B3 ZnO (10 GPa) was studied in DFT-PBEsol, where its orientationally averaged effective hole mass (harmonic average) equals 0.385 m_0, its Hill shear modulus equals 29.38 GPa, its Hill-averaged Young's modulus equals 83.82 GPa, its C11 equals 206.8 GPa and its C12 equals 182.1 GPa. In the lab, ZnO (P63mc) at ambient pressure shows a hole mass of 0.59 m_e (overall value) and a Young's modulus of 120 GPa (303 K). In the lab, ZnO (hexagonal, P63mc) at ambient pressure shows a shear modulus of 45 GPa (293 K, polycrystal average from single-crystal data).
Within DFT-PBEsol, Cd2TiSnO6 in R3 is found to have an orientationally averaged effective hole mass (harmonic average) of 1.248 m_0, a Hill shear modulus of 47.06 GPa, a Hill-averaged Young's modulus of 128.0 GPa, a highest zone-center phonon frequency of the computed cell of 636.3 cm⁻¹, a ΔE_mix vs. R-3 CdTiO3 and R-3 CdSnO3 of 26.93 meV/atom and an isotropic Poisson ratio (VRH) of 0.360.
Ga2AlP2As in P3m1, no. 156 was studied in DFT-PBEsol, where its orientationally averaged effective hole mass (harmonic average) equals 0.224 m_0, its Hill shear modulus equals 47.38 GPa, its Hill-averaged Young's modulus equals 118.8 GPa, its C11 equals 151.9 GPa and its C12 equals 48.70 GPa.
Within SCAN, the indium phosphide InP (-3% strain applied along the [001] axis) is found to have an orientationally averaged effective hole mass (harmonic average) of 0.154 m_0, a strain-induced change in total energy of 4.920 meV/atom and a σ (uniaxial, tension positive) of -1.767 GPa. Experimentally, unstrained InP (F-43m) has a hole mass of 0.6 m_e (298 K, density-of-states).
Within DFT-r2SCAN, chalcopyrite LiAlTe2 is found to have an orientationally averaged effective hole mass (harmonic average) of 0.453 m_0.
the aluminum hydride AlH3 in R-3c, no. 167 (10 GPa) was studied in GLLB-SC, where its orientationally averaged effective hole mass (harmonic average) equals 0.797 m_0.
Within DFT-PBE, Zn2STe in P-4m2 is found to have an orientationally averaged effective hole mass (harmonic average) of 0.244 m_0.
Within PBEsol+SOC, the lithium arsenide Li3As in P6_3/mmc, no. 194 is found to have an orientationally averaged effective hole mass (harmonic average) of 0.434 m_0.
Within DFT-r2SCAN, antifluorite Li2Se in Fm-3m is found to have an orientationally averaged effective hole mass (harmonic average) of 0.615 m_0.
the scandium gallium nitride ScGaN2 in R-3m, no. 166 (4 GPa) was studied in TASK, where its orientationally averaged effective hole mass (harmonic average) equals 0.729 m_0.
the thallium yttrium sulfide TlYS2 in R-3m, no. 166 was studied in rVV10, where its orientationally averaged effective hole mass (harmonic average) equals 0.341 m_0.
Within r2SCAN+rVV10, vacancy-ordered double perovskite Cs2TeCl6 is found to have an orientationally averaged effective hole mass (harmonic average) of 1.960 m_0.
Within WC, LiBGeO4 in I-4, no. 82 (remark: doubtful) is found to have an orientationally averaged effective hole mass (harmonic average) of 3.917 m_0.
Within PBE+D3(BJ), MgSiO3 in R-3c, no. 167 (remark: doubtful) is found to have an orientationally averaged effective hole mass (harmonic average) of 3.097 m_0.
C in Fd-3m, no. 227 ((001) biaxial strain, ε = +1%) was studied in DFT-PBE, where its orientationally averaged effective hole mass (harmonic average) equals 0.339 m_0, its strain-induced change in total energy equals 4.006 meV/atom and its half-trace of the in-plane stress tensor (compression negative) equals 11.02 GPa. Experimentally, unstrained C (diamond, Fd-3m) has a hole mass of 1.1 m_e (300 K).
K2PdC2 in P-3m1 (+1.5% uniaxial strain along [0001]) was studied in GLLB-SC (remark: doubtful), where its orientationally averaged effective hole mass (harmonic average) equals 0.815 m_0.
Within optB88-vdW, InAl2N3 in I-4m2 (remark: doubtful) is found to have an orientationally averaged effective hole mass (harmonic average) of 0.516 m_0.
CdBeSSe in P3m1, no. 156 was studied in DFT-PBEsol, where its orientationally averaged effective hole mass (harmonic average) equals 0.352 m_0, its Hill shear modulus equals 25.32 GPa, its Hill-averaged Young's modulus equals 66.98 GPa, its C11 equals 83.97 GPa and its C12 equals 43.64 GPa.
the yttrium gallium nitride YGaN2 in P-4m2, no. 115 (biaxially strained by +1.5% in the (110) plane, cell otherwise fixed) was studied in DFT-PBEsol, where its orientationally averaged effective hole mass (harmonic average) equals 1.432 m_0, its strain-induced change in total energy equals 5.553 meV/atom and its half-trace of the in-plane stress tensor (compression negative) equals 4.085 GPa.
Within DFT (LDA), the gallium aluminum antimonide GaAl3Sb4 in P-4m2, no. 115 is found to have an orientationally averaged effective hole mass (harmonic average) of 0.145 m_0.
Within RPBE+D3+SOC, rock-salt MgSe in Fm-3m, no. 225 (+3% strain applied along the [110] axis) is found to have an orientationally averaged effective hole mass (harmonic average) of 0.339 m_0, a strain-induced change in total energy of 5.832 meV/atom and a σ (uniaxial, tension positive) of 2.991 GPa.
ZrSiC2 in R3m, no. 160 was studied in DFT-PBE, where its orientationally averaged effective hole mass (harmonic average) equals 0.737 m_0.
ScAgSe2 in P-3m1 (+1.5% biaxial strain in the (0001) plane) was studied in DFT-PBEsol, where its orientationally averaged effective hole mass (harmonic average) equals 0.235 m_0, its strain-induced change in total energy equals 3.304 meV/atom and its half-trace of the in-plane stress tensor (compression negative) equals 1.711 GPa.
Within DFT-PBEsol, GeSiC2 in P-4m2, no. 115 is found to have an orientationally averaged effective hole mass (harmonic average) of 0.419 m_0, a Hill shear modulus of 167.3 GPa, a Hill-averaged Young's modulus of 394.2 GPa, a C11 of 461.1 GPa and a C12 of 26.76 GPa.